First-principles data

Pd3SnGeSb in Pnma
functional: DFT-r2SCAN
calculated band gap: 0.0 eV